DFT results

r2SCAN gives ordered Hf0.5Ti0.5MoO4 (#10) (+1.5% uniaxial deformation along [001]) a longest O–neighbour distance in the first coordination sphere of 2.100 Å and a mean ε_trans of -0.574 %. PBEsol predicts that columbite-type tin dioxide (biaxial ε∥ = -2%, (010) plane) has a longest O–neighbour distance in the first coordination sphere of 2.116 Å and a relative change in the (010) interplanar spacing of 2.099 %. r2SCAN gives Nb2O5 (niobium pentoxide) (#59) (biaxial ε∥ = +1.5%, (010) plane) a longest O–neighbour distance in the first coordination sphere of 2.179 Å and a relative change in the (010) interplanar spacing of -1.197 %. PBE predicts that VTiO4 (#65) (-1% uniaxial deformation along [001]) has a longest O–neighbour distance in the first coordination sphere of 2.027 Å and a mean ε_trans of 0.317 %. PBE gives Si2CO6 (#5) (-1% uniaxial deformation along [010]) a longest O–neighbour distance in the first coordination sphere of 1.622 Å and a mean ε_trans of 0.254 %. PBE gives ordered W0.5Mo0.5O3 (#51) (biaxial ε∥ = +2%, (100) plane) a longest O–neighbour distance in the first coordination sphere of 1.948 Å and a relative change in the (100) interplanar spacing of -0.233 %. PBEsol predicts that Sb3InO4Se2 (#38) (P = 16 GPa) has a longest O–neighbour distance in the first coordination sphere of 2.556 Å and a (V − V0)/V0 of -13.11 %. PBE predicts that VWNb2O8 (#12) (biaxial ε∥ = +0.8%, (100) plane) (remark: not the ground state) has a longest O–neighbour distance in the first coordination sphere of 2.073 Å and a relative change in the (100) interplanar spacing of -0.969 %.